Computed values

The (010) face of monoclinic Si<sub>6</sub>C<sub>3</sub>SnGe<sub>2</sub> (Cm) (16.2 Å film) was studied in DFT-PBE, where its vacuum work function equals 4.7 eV. Within DFT-r2SCAN, an arsenic dopant on a tellurium site (next to 3 Bi and 3 Sb) in a sheet of GeBiSbTe4 (x_As = 6.25%) (remark: doubtful) is found to have a vacuum work function of 5.3 eV. The (11-20) face of hexagonal Au<sub>2</sub>AgPd (P-6m2) (4.3 Å film) was studied in DFT-r2SCAN, where its vacuum work function equals 5.0 eV. A two-dimensional crystal of trigonal TaPbPCl (P3m1) (1 layer) was studied in DFT (LDA) (remark: doubtful), where its vacuum work function equals 4.2 eV. The (10-10) face of hexagonal ZrN (P6<sub>3</sub>/mmc) (5.5 Å film) was studied in DFT-PBEsol, where its vacuum work function equals 3.9 eV. Measurements on ZrN (Fm-3m) find a work function of 3.9 eV. The (110) face of cubic RuCoNiAl (F-43m) (8.1 Å film) was studied in DFT-PBEsol, where its vacuum work function equals 4.7 eV. Within DFT-PBE, the (11-20) surface of TaVC (P3m1) (4.5 Å film) is found to have a vacuum work function of 3.7 eV. Within DFT-PBE, the (100) face of tetragonal Ag<sub>2</sub>NiSn (P4/nmm) (8.3 Å film) is found to have a vacuum work function of 4.2 eV. Within DFT-PBEsol, the (11-20) surface of RuIrSi4 (R-3m) (7.7 Å film) is found to have a vacuum work function of 4.9 eV. The (001) face of monoclinic AgAl<sub>5</sub> (P2/m) (20.8 Å film) was studied in DFT-r2SCAN, where its vacuum work function equals 4.0 eV. Within r2SCAN+SOC, the (11-20) face of trigonal YAl<sub>2</sub>Si<sub>2</sub> (P-3m1) (10.4 Å film) is found to have a vacuum work function of 4.0 eV. Within DFT-PBE, a sheet of HfZrTiSe6 (remark: doubtful) is found to have a vacuum work function of 5.2 eV.